Calculations on the (001) facet of clinopyroxene magnesium metagermanate in C2/c (t_film = 5.1 Å) with PBE0@PBE yield an EA of 2.8 eV.
With PET-OMat-S (machine-learned potential), we obtain for a neutral Y interstitial in YAlO3 in R32 (40-atom cell, from the pure elements) a formation energy of 2.5 eV.
Calculations on the (001) facet of rock salt titanium nitride (t_film = 8.5 Å) with PBE yield a vacuum work function of 2.8 eV. When TiN (Fm-3m) is measured, the work function is 4.7 eV.
Calculations on the (001) surface of rock-salt VC in Fm-3m (18.8 Å film) with PET-MAD-S 1.6 (machine-learned potential) yield a specific surface energy of 1.3 J m-2. In the lab, VC (Fm-3m) shows a mean surface energy of 1.35 J/m².
Calculations on the (001) facet of orthorhombic Cd3SSe2 in Immm (t_film = 11.8 Å) with r2SCAN yield an average nearest-neighbor distance of 2.686 Å, a film thickness t from the outermost nuclear positions of 10.14 Å and a minimum nearest-neighbour distance of 2.577 Å.
With TPSS, we obtain for Y2Sc5N7 in C2/m (remark: doubtful: it includes the strain energy of another functional's geometry) an enthalpy of formation of -1.9 eV atom⁻¹.
Calculations on hexagonal Pd2SeTe in P-6m2 with PBE yield an enthalpy of formation of -0.3 eV atom⁻¹.
With LDA, we obtain for Sb replacing Se (SbSe) in a sheet of HfSeTe (doped with 25% antimony) a density of states within about 0.4 eV of the Fermi energy of 0.280 states/eV per atom.
With PBEsol, we obtain for Se replacing Sb (SeSb) (next to 2 Ga and 2 In) in triclinic GaInSb2 in P1 (site fraction 1/18) (remark: doubtful) an energy of substitution of -0.4 eV.
With PBEsol, we obtain for a neutral H interstitial (H(i)) in tetragonal GeHfO8TiZr in I-4 (24-site supercell, all Δμ = 0 relative to the elemental phases) a formation energy of 1.9 eV.
Calculations on the neutral Zr vacancy (VZr) in hexagonal zirconium nitride (ZrN) in P6_3/mmc (36-atom simulation cell) with PBEsol yield a density of states within about 0.4 eV of the Fermi energy of 0.277 states/eV per atom.
Calculations on neutral antisite Pd on the Ni sublattice (PdNi) (next to 4 Ni and 8 Pd) in tetragonal Ni3Pd2 in I4/mmm (25-atom simulation cell) with PBE yield a density of states within about 0.4 eV of the Fermi energy of 1.486 states/eV per atom, a spin polarisation near the Fermi level of -60.23 %, a net spin magnetization integrated over the cell of 12.89 μB and a largest atomic spin magnetic moment of 0.777 μB.
With SCAN, we obtain for orthorhombic Mg8NO7 in Fmmm (close dopant pair) (remark: doubtful: it includes the strain energy of another functional's geometry) a pair interaction energy E_int (negative values indicate attraction) of -0.756 eV.
With optB88-vdW, we obtain for the (110) facet of B2 nickel monoaluminide (t_film = 4.1 Å) a specific surface energy of 1.7 J m-2.
Calculations on the (110) facet of cubic KNaSe in F-43m (t_film = 10.3 Å) with PBE+D3(BJ) (remark: doubtful: it includes the strain energy of another functional's geometry) yield a specific surface energy of 0.4 J m-2.
Calculations on the (100) facet of rutile-type silica (t_film = 10.6 Å) with PBE yield a specific surface energy of 1.0 J m-2. When SiO2 (amorphous) is measured, the mean surface energy is 0.26 J/m² (296 K, total surface energy (enthalpy), heat of solution).